First-principles data

We ran r2SCAN, with the LDA for the positron on tetragonal FeAlSi [I4mm] and found that its positron lifetime in the defect-free lattice is 113.6 ps.
We ran r2SCAN, with the LDA for the positron on orthorhombic Ti2Rh5Ga [Pbam] and found that its positron lifetime in the defect-free lattice is 104 ps.
We ran r2SCAN, with the LDA for the positron on cubic Rh17S15 [Pm-3m] and found that its positron lifetime in the defect-free lattice is 148 ps.
When cubic La3Sn [Pm-3m] is calculated with r2SCAN, with the LDA for the positron, the positron lifetime in the defect-free lattice is 194.2 ps.